First-principles data

Q: What does scalar-relativistic LDA give for the Sr–Pd pair (neutral atoms, isolated) (lowest electronic state found, classical scattering, repulsive part of the potential, vs. center-of-mass energy) (remark: not checked against measurements)?
A: The momentum-transfer cross section at 100 eV is 4.58 Å², the momentum-transfer cross section at 300 eV is 3.02 Å², the momentum-transfer cross section at 1000 eV is 1.74 Å² and the momentum-transfer cross section at 3000 eV is 0.911 Å².

Q: What does PBEsol on r²SCAN geometries give for Zn substituting for Ir at the unstable stacking fault for 1/6[11-2] slip on (111) in iridium (Ir) in Fm-3m, #225 (remark: not checked against measurements)?
A: The segregation energy at the site closest to the fault plane (negative = bound) is -0.185 eV.

Task: estimate the HISS result for an In substitutional complexed with an Au substitutional in diamond cubic silicon in Fd-3m, #227 (total spin moment of 1 μB in the -1 charge state and 0 μB in the -2 charge state) (remark: such values missed their lab check).
Answer: relaxation energy in charge state -1, from the equilibrium geometry of charge state -2 0.15 eV, Huang–Rhys factor on the q = -1 potential energy surface, starting from the q = -2 structure 10, energy of the effective phonon mode at charge -1, 1D configuration coordinate for the -1/-2 transition 15 meV, relaxation energy in charge state -2, from the equilibrium geometry of charge state -1 0.15 eV, Huang–Rhys factor on the q = -2 potential energy surface, starting from the q = -1 structure 9.9 and energy of the effective phonon mode at charge -2, 1D configuration coordinate for the -1/-2 transition 15 meV

Q: What does RPBE//rev-vdW-DF2 give for BH* on Pt(111) (A = 1.29 nm²)?
A: The adlayer formation energy per adsorbate at 0.8/nm², with gaseous BH3 and H2 as reference states is -2.02 eV, the adlayer formation energy per adsorbate at 2.3/nm², with gaseous BH3 and H2 as reference states is -1.98 eV, the adlayer formation energy per adsorbate at 4.7/nm², with gaseous BH3 and H2 as reference states is -1.89 eV, the adlayer formation energy per adsorbate at 7.0/nm², with gaseous BH3 and H2 as reference states is -1.80 eV, the adlayer formation energy per adsorbate at 9.3/nm², with gaseous BH3 and H2 as reference states is -1.68 eV and the adlayer formation energy per adsorbate at 11.7/nm², with gaseous BH3 and H2 as reference states is -1.55 eV.

Task: estimate the GGA-PBEsol result for the (11-24)[1-100] symmetric tilt grain boundary in hcp Hf (remark: not checked against measurements; a lower structure may exist; the work of separation may be too high; may not be converged; may depend on the cell's size; the boundary is a wide layer).
Answer: work of separation into two free surfaces 3.82 J/m2

Task: estimate the rev-vdW-DF2 result for an adlayer of TiCp on Si-terminated TiSi(210) (axes b < c < a) (1.95 nm² cell) (remark: the program warned about an electronic state).
Answer: work function at an adsorbate density of 4.1 nm⁻² 3.40 eV and average QTAIM (Bader) charge per adsorbate at 4.1 nm⁻² 0.34 e

Task: estimate the r²SCAN + Boltzmann transport result for N-covered bcc W(110) (7.9 N/nm², random deposition followed by annealing) (average of 2 samples, 114 Å² surface supercell) (remark: this method missed its lab check).
Answer: complement of the specularity parameter, 1 - p (0 for specular scattering) 0.598, current-direction-averaged slope of film resistivity versus inverse thickness per surface, thick-film limit 8.69 μΩ cm nm, excess resistivity × film thickness per surface, thick-film limit, for current flow along [001] 11.48 μΩ cm nm and excess resistivity × film thickness per surface, thick-film limit, for current flow along [1-10] 5.91 μΩ cm nm

Q: What does ωB97M-V/C-PCM//B3LYP-D4 give for acid hydrolysis of the In–N bond in the InN cluster model In(OH)2(H2O)-NHIn(OH)2(H2O) by aqueous H3O⁺ (3 additional explicit water molecules, 1 M etchant, hydrolysis) (remark: this method missed its lab check; the metal has fewer neighbors than in many solids, so may react far more easily than its film; the metal may hold too few waters; ωB97M-V's barriers on metals are below measured ones; forms with a further bridge, which can be much lower, were left out)?
A: The Gibbs free energy barrier at 25 °C (largest rise from the reactants or any preceding minimum) is 84.5 kJ/mol and the per-bond log10 TST rate (rate in s⁻¹) for 1 M etchant at T = 25 °C is -2.0.

Q: What does r²SCAN+rVV10 give for an inhibitor layer of pyrrole (bound by pyrrole + OH* → C4H4N* + H2O) on amorphous SiO2 with 4.1 OH per nm² (1.45 nm² cell) (remark: this method missed its lab check on layers' densities and losses; one patch of a glass that a learned potential made; the full layer is unfavourable at 200 °C and 100 Pa; the slab has a lower form; this layer may not form)?
A: The stepwise reaction energy per added molecule for a coverage increase from 2.1 to 2.8 molecules/nm² is 0.78 eV and the stepwise reaction energy per added molecule for a coverage increase from 2.8 to 3.4 molecules/nm² is 1.17 eV.

Q: What does r²SCAN+rVV10 give for GaMe3 adsorbed on hydroxylated bixbyite Y2O3(111), with 3.1 bridging OH per nm² (coverage 0.52 per nm², intact) (remark: not checked against measurements)?
A: The adsorption energy (negative if bound) is -2.02 eV.

Task: estimate the PBE0-D3(BJ)//ωB97X-D3(BJ) result for the gas-phase ion-pair formation e⁻ + SnMeBr → SnMe⁺ + Br⁻ + e⁻ (remark: not checked against measurements).
Answer: reaction threshold energy from thermochemistry at 0 K 6.98 eV

Task: estimate the ωB97M-V//ωB97X-D3(BJ) result for gaseous Mo(NMe2) (name: (dimethylamido)molybdenum).
Answer: proportion of N 2p character in the vertically ionised molecular orbital 48 %, proportion of Mo 4d character in the vertically ionised molecular orbital 34 %, proportion of H 1s character in the vertically ionised molecular orbital 10 %, proportion of the orbital vacated on vertical ionisation lying outside the occupied shells of the free atoms 7 % and r.m.s. radius of the orbital that loses an electron on vertical ionisation 1.9 angstrom

Task: estimate the LAK on r²SCAN geometries result for an O atom (bonded to 1 In and 3 Zn; 3.14 Å from the defect) at interstitial H (charge -1; as H on metal; nearest metals In at 1.8 Å, In at 2.5 Å, In at 2.9 Å, In at 3.2 Å and Zn at 3.3 Å) in amorphous In-Ga-Zn-O (In:Ga:Zn = 2:1:3) (remark: such values missed their lab check; a learned potential made the glass; usually not the lowest form at this charge).
Answer: ¹⁷O C_Q -2.56 MHz

Task: estimate the transition-state theory on rev-vdW-DF2//r²SCAN+rVV10 result for the reaction BuCCH → C6H9* + H* (by C-H scission, on the surface's metal atoms; BuCCH = 1-hexyne) on bare TiN(100) (1.16 nm² cell, gas at 10 Pa) (remark: this method missed its lab check on sticking probabilities; assumes that the H is carried off).
Answer: log₁₀ of the net reaction rate per surface site (s⁻¹) at 150 °C, side reactions ignored -3.3, log₁₀ of the net reaction rate per surface site (s⁻¹) at 250 °C, side reactions ignored -2.9, log₁₀ of the net reaction rate per surface site (s⁻¹) at 350 °C, side reactions ignored -2.5 and log₁₀ of the net reaction rate per surface site (s⁻¹) at 450 °C, side reactions ignored -2.2

Task: estimate the r²SCAN+rVV10 result for the reaction Hf(NMe2)4 → HfC8H24N4(H)* (in which the surface's O-H bond parts, with what it took from the surface in brackets; Hf(NMe2)4 = tetrakis(dimethylamido)hafnium) at a full inhibitor layer of methanethiol (bound by MeSH + OH* → CH3S* + H2O; 3.3 per nm²), less one molecule per cell, on a-HfO2 with a surface OH coverage of 6.7 per nm² (supercell area of 1.19 nm²) (remark: not checked against measurements; one patch of a glass that a learned potential made).
Answer: reaction energy before product desorption, relative to the separated reactants -1.89 eV

Task: estimate the r²SCAN+rVV10 result for one N atom on free-standing monolayer h-BN with a single B vacancy (remark: only between two bound sites, not for getting free; leaving the opening costs more; changing places with one of the sheet's atoms may be far easier).
Answer: zero-point correction to the barrier to pass through the sheet from where it lands -0.01 eV